Calculated properties

We ran transition-state theory on RPBE with r2SCAN+rVV10's prefactor on an adsorbed Pt monomer on compressively strained Cu(100) (1.5%, biaxial) (remark: not checked against measurements; the prefactor is assumed, and may be tenfold off) and found that its surface exchange rate per path for the adatom at 25 °C is 0.0093 s⁻¹, its surface exchange rate per path for the adatom at 100 °C is 7.4 s⁻¹, its surface exchange rate per path for the adatom at 250 °C is 15000 s⁻¹ and its surface exchange rate per path for the adatom at 400 °C is 1e+06 s⁻¹.
We ran transition-state theory on PBEsol on a single W adatom on Al(111) with In in a quarter of its top layer (remark: not checked against measurements; the adatom is metastable, as it's lower once it enters or rearranges the surface; functionals disagree on its spin; the added element's arrangement is assumed; the prefactor is assumed, and may be tenfold off) and found that its surface exchange rate per path for the adatom at 25 °C is 26 s⁻¹, its surface exchange rate per path for the adatom at 100 °C is 6300 s⁻¹, its surface exchange rate per path for the adatom at 250 °C is 3.6e+06 s⁻¹ and its surface exchange rate per path for the adatom at 400 °C is 1.3e+08 s⁻¹.